Simulation summary

one N₂ molecule on free-standing graphene with an N_4V_2 defect (a divacancy whose 4 rim atoms are N), at the saddle point for passage through the sheet | r2SCAN+rVV10 (remark: the gas bonds to the opening on its way, and may stay there; the molecule splits and forms again on the way) | center-of-mass height h_COM measured from the sheet midplane: 0.57 Å | lateral center-of-mass offset from the defect center: 0.19 Å | acute angle between the molecular axis and the sheet normal: 56 ° | net charge of the molecule from Bader analysis: -0.12 e | shortest distance from the molecule's N to the sheet's N: 1.43 Å | N–N bond length of the molecule: 1.360 Å